DFT results

amorphous sp²-bonded BN, reaction B-N + H2 → B-H + H-N of one molecule with one B-N bond, at one 1.45 Å bond picked as typical, with the attacked B bonded to 3 N, and the leaving N to 3 B at angles of 116° and 130° to the bond, at the transition state by r2SCAN+rVV10 (remark: the glass is a bond-switching model; the attacked bond doesn't fully break) => imaginary frequency ωi of the unstable mode in an otherwise rigid glass 1253 cm-1, d(B–N) between the attacked and leaving atoms 1.59 angstrom, distance from the molecule-derived attacking H to the attacked B site 1.32 angstrom, interatomic distance between the reacting molecule's attacking H and the migrating H 1.02 angstrom, distance between the leaving N and the transferred H 1.35 angstrom
Y on S's site in free-standing monolayer 2H-WS2 by rev-vdW-DF2 => preferred charge state when the Fermi level lies at the middle of the band gap 0.00 e
diamond cubic silicon, B_Si-Au_Si, charge +1, spin 1/2, about C3v symmetry, nucleus: Si with 4 Si at 2.35 to 2.38 Å, 6.2 Å from the atom with the most spin, mean of 3 alike by r2SCAN on HSE06 geometries (remark: sensitive to the k-mesh; the isotropic part lacks core polarization) => isotropic hyperfine interaction with the ²⁹Si nucleus -13.1 MHz, axial component b of the ²⁹Si hyperfine tensor (A∥ = a + 2b) -3.71 MHz
bare RuAl(110), surface Ru atom (bonded to H, 6 Al and 4 Ru; level with the adsorbate-free surface's top heavy atom) beside reacted SiMe3(NHSiMe3) (split into C5H16NSi2 (on Ru) and CH3 (on Ru)), coverage 1.00 per nm² by r2SCAN ΔSCF on r2SCAN+rVV10 geometries (remark: its lab check passed, but had no case like this; its calibration, in a metal, may not carry over; other products may be lower) => Ru 3d5/2 core-level binding energy (CLBE, Fermi-level reference, aligned to one measured peak) 278.52 eV
gaseous Ta(GeH3)Cl4, name: tetrachloro(germyl)tantalum by ωB97X-D3(BJ) => maximum bond angle θ(Cl-Ta-Ge) 117 deg
pristine bixbyite In2O3(111) surface, ligand transfer O* + NbCl5 → O-NbCl4* + Cl*, which hands Cl to a top In atom (originally bonded to 5 O), 1.78 nm² slab cell by HSE06-D3(BJ)//r2SCAN+rVV10 (remark: not checked against measurements; other bonds change too) => energy change from the separated reactants to the product -4.28 eV, reaction energy relative to the separated reactants, at the most favorable site found -3.85 eV
Pt(111) without adsorbates, one impact of a neutral 6.8 eV Xe atom, 45° off-normal incidence, aimed along a line 1.37 Å from one top-layer Pt atom and 0.74 Å from another, substrate temperature 0 K, depths relative to the highest substrate atom, negative above it by r2SCAN molecular dynamics (remark: one trajectory, not a mean) => ΔE_pot at 113.1 fs 2.63 eV, ΔE_pot at 136.5 fs 1.54 eV, ΔE_pot at 191 fs 1.48 eV, ΔE_pot at 243.1 fs 1.52 eV, ΔE_pot at 295.3 fs 1.28 eV, ΔE_pot at 347.7 fs 1.01 eV
H-terminated InN(0001)-(2×2) with N adatoms, reaction H(g) + H* → H2(g) (abstraction by a radical) at a surface N adatom, in-plane supercell area 1.30 nm² by HSE06-D3(BJ)//r2SCAN+rVV10 (remark: not checked against measurements) => adsorption energy before reaction (negative if bound) 0.02 eV, energy of the separated products relative to the separated reactants 0.33 eV, reaction energy excluding product desorption (separated reactants to adsorbed products) 0.26 eV, desorption energy of the gas-phase product 0.07 eV